We ran ωB97M-V/SMD//B3LYP-D4 with no outer waters and a literature proton hydration energy on the aqueous equilibrium [Ge(H3SiO4)(OH)4]⁻ ⇌ [Ge(H2SiO4)(OH)4]²⁻ + H⁺ (ligand, in any protonation state: silicate) (remark: this method missed its lab check; the method's mean absolute error on like measurements is 4.1 log units) and found that its dissociation constant (pKa, 25 °C) is 15.5 and its standard Gibbs free energy of reaction at 25 °C is 88.7 kJ mol⁻¹. We ran ωB97M-V/SMD//B3LYP-D4 with no outer waters and a literature proton hydration energy on the reaction [Al(OH)(H₂O)₅]²⁺ ⇌ [Al(OH)₂(H₂O)₃]⁺ + H₂O + H⁺ in aqueous solution (remark: this method missed its lab check; the method's mean absolute error on like measurements is 4.1 log units) and found that its dissociation constant (pKa, 25 °C) is -0.9 and its standard Gibbs free energy of reaction at 25 °C is -5.3 kJ mol⁻¹. When the acid–base equilibrium [MoO₂(H₂O)₄]²⁺ ⇌ H⁺ + [MoO₂(OH)(H₂O)₃]⁺ in aqueous medium is calculated with r2SCAN-D4/SMD//B3LYP-D4 with no outer waters and a literature proton hydration energy (remark: the same calculation in ωB97M-V/SMD missed its lab check; the method's mean absolute error on like measurements is 4.0 log units), the dissociation constant (pKa, 25 °C) is -14.0. When the aqueous equilibrium [BaCl(H2O)7]⁺ + H2O ⇌ [BaCl(OH)(H2O)7] + H⁺ is calculated with ωB97M-V/C-PCM//B3LYP-D4 with no outer waters and a literature proton hydration energy (remark: the same calculation in ωB97M-V/SMD missed its lab check), the dissociation constant (pKa, 25 °C) is 14.1. We ran DLPNO-CCSD(T)/CBS//B3LYP-D4 plus ωB97M-V/SMD solvation with no outer waters and a literature proton hydration energy on the reaction [CoCl₃(H₂O)₃](aq) ⇌ [CoCl₃(OH)(H₂O)₂]⁻(aq) + H⁺(aq) (remark: the same calculation in ωB97M-V/SMD missed its lab check; the method's mean absolute error on like measurements is 4.4 log units; a large T1 diagnostic; a closed shell was kept, though an open one is lower) and found that its dissociation constant (pKa, 25 °C) is 8.3. We ran r2SCAN-D4/SMD//B3LYP-D4 with 12 explicit outer waters on H⁺ dissociation from aqueous [TaOCl(OH)₃(H₂O)]⁻ to form [TaOCl(OH)₄]²⁻ (remark: the same calculation in ωB97M-V/SMD missed its lab check; the method's mean absolute error on like measurements is 2.6 log units) and found that its dissociation constant (pKa, 25 °C) is 4.8. We ran ωB97M-V/C-PCM//B3LYP-D4 with no outer waters and a literature proton hydration energy on the aqueous equilibrium C6H5O7³⁻ ⇌ C6H4O7⁴⁻ + H⁺ (ligand, in any protonation state: citrate) (remark: the same calculation in ωB97M-V/SMD missed its lab check) and found that its dissociation constant (pKa, 25 °C) is 37.6. When the aqueous equilibrium [MnCl3(H2O)2]⁻ ⇌ [MnCl3(OH)]²⁻ + H2O + H⁺ is calculated with ωB97M-V/SMD//B3LYP-D4 with 12 explicit outer waters (remark: this method missed its lab check; the method's mean absolute error on like measurements is 1.6 log units), the dissociation constant (pKa, 25 °C) is 11.1 and the standard Gibbs free energy of reaction at 25 °C is 63.1 kJ mol⁻¹. We ran ωB97M-V/SMD//B3LYP-D4 with no outer waters and a literature proton hydration energy on the aqueous equilibrium [Cu(C2O4)(H2O)]⁻ ⇌ [Cu(C2O4)(OH)]²⁻ + H⁺ (ligand, in any protonation state: oxalate) (remark: this method missed its lab check; the method's mean absolute error on like measurements is 4.1 log units) and found that its dissociation constant (pKa, 25 °C) is 10.7 and its standard Gibbs free energy of reaction at 25 °C is 60.9 kJ mol⁻¹. When the loss of H⁺ and H₂O from the neutral complex [MoO(O₂)₂(H₂O)₂] to form [MoO(O₂)₂(OH)]⁻ in water (ligand, in any protonation state: peroxide) is calculated with r2SCAN-D4/SMD//B3LYP-D4 with no outer waters and a literature proton hydration energy (remark: the same calculation in ωB97M-V/SMD missed its lab check; the method's mean absolute error on like measurements is 4.0 log units), the dissociation constant (pKa, 25 °C) is -2.4. When the reaction [NbO(C₆H₅O₂)(OH)₂(H₂O)](aq) ⇌ [NbO(C₆H₄O₂)(OH)₂(H₂O)]⁻(aq) + H⁺(aq) (ligand, in any protonation state: catecholate) is calculated with r2SCAN-D4/SMD//B3LYP-D4 with no outer waters and a literature proton hydration energy (remark: the same calculation in ωB97M-V/SMD missed its lab check; the method's mean absolute error on like measurements is 4.0 log units), the dissociation constant (pKa, 25 °C) is -0.3. We ran ωB97M-V/SMD//B3LYP-D4 with no outer waters and a literature proton hydration energy on the loss of H⁺ and H₂O from the neutral complex [ReO₂(O₂)(OH)(H₂O)] to form [ReO₃(O₂)]⁻ in water (ligand, in any protonation state: peroxide) (remark: this method missed its lab check; the method's mean absolute error on like measurements is 4.1 log units) and found that its dissociation constant (pKa, 25 °C) is -9.2 and its standard Gibbs free energy of reaction at 25 °C is -52.8 kJ mol⁻¹. When the loss of H⁺ and H₂O from the neutral complex [NbO(H₂PO₄)(OH)₂(H₂O)₂] to form [NbO(HPO₄)(OH)₂(H₂O)]⁻ in water (ligand, in any protonation state: phosphate) is calculated with r2SCAN-D4/SMD//B3LYP-D4 with 12 explicit outer waters (remark: the same calculation in ωB97M-V/SMD missed its lab check; the method's mean absolute error on like measurements is 2.6 log units), the dissociation constant (pKa, 25 °C) is 4.2. When the aqueous equilibrium [LaCl(H2O)7]²⁺ + H2O ⇌ [LaCl(OH)(H2O)7]⁺ + H⁺ is calculated with ωB97M-V/C-PCM//B3LYP-D4 with no outer waters and a literature proton hydration energy (remark: the same calculation in ωB97M-V/SMD missed its lab check), the dissociation constant (pKa, 25 °C) is 6.2. We ran DLPNO-CCSD(T)/CBS//B3LYP-D4 plus ωB97M-V/SMD solvation with no outer waters and a literature proton hydration energy on the uptake of one H₂O molecule by [AsCl₂(OH)](aq) yielding [AsCl₂(OH)₂]⁻(aq) plus H⁺(aq) (remark: the same calculation in ωB97M-V/SMD missed its lab check; the method's mean absolute error on like measurements is 4.4 log units) and found that its dissociation constant (pKa, 25 °C) is 4.0. We ran r2SCAN-D4/SMD//B3LYP-D4 with 12 explicit outer waters on the acid–base equilibrium [In(H₂O)₆]³⁺ ⇌ H⁺ + [In(OH)(H₂O)₅]²⁺ in aqueous medium (remark: the same calculation in ωB97M-V/SMD missed its lab check; the method's mean absolute error on like measurements is 2.6 log units) and found that its dissociation constant (pKa, 25 °C) is 1.2. We ran PBE0-D3(BJ)/SMD//B3LYP-D4 with 12 explicit outer waters on the aqueous equilibrium [Ti(H2O)7]⁴⁺ ⇌ [Ti(OH)(H2O)5]³⁺ + H2O + H⁺ (remark: the same calculation in ωB97M-V/SMD missed its lab check; the method's mean absolute error on like measurements is 2.2 log units) and found that its dissociation constant (pKa, 25 °C) is -16.5. When the aqueous equilibrium [In(SO4)(H2O)5]⁺ ⇌ [In(SO4)(OH)(H2O)4] + H⁺ (ligand, in any protonation state: sulfate) is calculated with ωB97M-V/SMD//B3LYP-D4 with 12 explicit outer waters (remark: this method missed its lab check; the method's mean absolute error on like measurements is 1.6 log units), the dissociation constant (pKa, 25 °C) is 5.6 and the standard Gibbs free energy of reaction at 25 °C is 32.1 kJ mol⁻¹. When H⁺ dissociation from aqueous [WO₂(C₆H₄O₂)(OH)(H₂O)]⁻ to form [WO₃(C₆H₄O₂)(H₂O)]²⁻ (ligand, in any protonation state: catecholate) is calculated with DLPNO-CCSD(T)/CBS//B3LYP-D4 plus ωB97M-V/SMD solvation with no outer waters and a literature proton hydration energy (remark: the same calculation in ωB97M-V/SMD missed its lab check; the method's mean absolute error on like measurements is 4.4 log units), the dissociation constant (pKa, 25 °C) is 11.5. We ran DLPNO-CCSD(T)/CBS//B3LYP-D4 plus ωB97M-V/SMD solvation with no outer waters and a literature proton hydration energy on H⁺ dissociation from aqueous [MoO₃F(H₂O)]⁻ to form [MoO₃F(OH)]²⁻ (remark: the same calculation in ωB97M-V/SMD missed its lab check; the method's mean absolute error on like measurements is 4.4 log units) and found that its dissociation constant (pKa, 25 °C) is 13.1. We ran LC-ωPBE-D3(BJ)/SMD//B3LYP-D4 with no outer waters and a literature proton hydration energy on the loss of H⁺ and H₂O from the neutral complex [Zr(C₂O₄)(OH)₂(H₂O)₃] to form [Zr(C₂O₄)(OH)₃(H₂O)]⁻ in water (ligand, in any protonation state: oxalate) (remark: the same calculation in ωB97M-V/SMD missed its lab check; the method's mean absolute error on like measurements is 4.1 log units) and found that its dissociation constant (pKa, 25 °C) is 3.0. When the formation of neutral [Sn(OH)₂(H₂O)] plus H₂O and H⁺ from the [Sn(OH)(H₂O)₃]⁺ cation in water is calculated with r2SCAN-D4/SMD//B3LYP-D4 with 12 explicit outer waters (remark: the same calculation in ωB97M-V/SMD missed its lab check; the method's mean absolute error on like measurements is 2.6 log units), the dissociation constant (pKa, 25 °C) is 4.2. We ran PBE0-D3(BJ)/SMD//B3LYP-D4 with 12 explicit outer waters on the dissociation C₄H₇NO₄ ⇌ C₄H₆NO₄⁻ + H⁺ in water (ligand, in any protonation state: iminodiacetate) (remark: the method's mean absolute error on like measurements is 1.6 log units) and found that its dissociation constant (pKa, 25 °C) is 3.5. We ran r2SCAN-D4/SMD//B3LYP-D4 with 12 explicit outer waters on the acid–base equilibrium [Co(C₂H₃N₃)(H₂O)₅]²⁺ ⇌ H⁺ + [Co(C₂H₂N₃)(H₂O)₅]⁺ in aqueous medium (ligand, in any protonation state: 1,2,4-triazole) (remark: the same calculation in ωB97M-V/SMD missed its lab check; the method's mean absolute error on like measurements is 2.6 log units) and found that its dissociation constant (pKa, 25 °C) is 4.0. We ran PBE0-D3(BJ)/SMD//B3LYP-D4 with no outer waters and a literature proton hydration energy on the aqueous equilibrium [Cu(OH)3(H2O)]⁻ ⇌ [Cu(OH)4]²⁻ + H⁺ (remark: the same calculation in ωB97M-V/SMD missed its lab check; the method's mean absolute error on like measurements is 4.1 log units) and found that its dissociation constant (pKa, 25 °C) is 18.1. We ran ωB97M-V/SMD//B3LYP-D4 with 12 explicit outer waters on the reaction [In(C₆H₅O₂)(H₂O)₅]²⁺ ⇌ [In(C₆H₄O₂)(H₂O)₄]⁺ + H₂O + H⁺ in aqueous solution (ligand, in any protonation state: catecholate) (remark: this method missed its lab check; the method's mean absolute error on like measurements is 1.6 log units) and found that its dissociation constant (pKa, 25 °C) is 1.0 and its standard Gibbs free energy of reaction at 25 °C is 5.8 kJ mol⁻¹. We ran PBE0-D3(BJ)/SMD//B3LYP-D4 with 12 explicit outer waters on the aqueous equilibrium [VOF3(OH)(H2O)]⁻ ⇌ [VO2F3]²⁻ + H2O + H⁺ (remark: the same calculation in ωB97M-V/SMD missed its lab check; the method's mean absolute error on like measurements is 2.2 log units) and found that its dissociation constant (pKa, 25 °C) is -0.8. When the acid–base equilibrium [RuO(H₂O)₅]²⁺ ⇌ H⁺ + [Ru(OH)₃(H₂O)₃]⁺ in aqueous medium is calculated with r2SCAN-D4/SMD//B3LYP-D4 with no outer waters and a literature proton hydration energy (remark: the same calculation in ωB97M-V/SMD missed its lab check; the method's mean absolute error on like measurements is 4.0 log units), the dissociation constant (pKa, 25 °C) is -5.8. We ran r2SCAN-D4/SMD//B3LYP-D4 with 12 explicit outer waters on the formation of neutral [Cu(C₂H₆O₇P₂)(H₂O)₃] plus H₂O and H⁺ from the [Cu(C₂H₇O₇P₂)(H₂O)₄]⁺ cation in water (ligand, in any protonation state: 1-hydroxyethane-1,1-diphosphonate) (remark: the same calculation in ωB97M-V/SMD missed its lab check; the method's mean absolute error on like measurements is 2.6 log units; a structure keeps a stray imaginary mode) and found that its dissociation constant (pKa, 25 °C) is -3.0. When the loss of H⁺ and H₂O from the neutral complex [Ti(C₄H₄O₆)(OH)₂(H₂O)₂] to form [Ti(C₄H₃O₆)(OH)₂(H₂O)]⁻ in water (ligand, in any protonation state: L-tartrate) is calculated with ωB97M-V/SMD//B3LYP-D4 with no outer waters and a literature proton hydration energy (remark: this method missed its lab check; the method's mean absolute error on like measurements is 4.1 log units), the dissociation constant (pKa, 25 °C) is -1.2 and the standard Gibbs free energy of reaction at 25 °C is -6.7 kJ mol⁻¹. We ran r2SCAN-D4/SMD//B3LYP-D4 with no outer waters and a literature proton hydration energy on the aqueous equilibrium [Hf(HPO4)(OH)2(H2O)3] ⇌ [Hf(HPO4)(OH)3(H2O)2]⁻ + H⁺ (ligand, in any protonation state: phosphate) (remark: the same calculation in ωB97M-V/SMD missed its lab check; the method's mean absolute error on like measurements is 4.0 log units) and found that its dissociation constant (pKa, 25 °C) is 2.3. When the reaction [Hf(OH)₂(H₂O)₆]²⁺ ⇌ [Hf(OH)₃(H₂O)₄]⁺ + H₂O + H⁺ in aqueous solution is calculated with r2SCAN-D4/SMD//B3LYP-D4 with no outer waters and a literature proton hydration energy (remark: the same calculation in ωB97M-V/SMD missed its lab check; the method's mean absolute error on like measurements is 4.0 log units), the dissociation constant (pKa, 25 °C) is -0.3.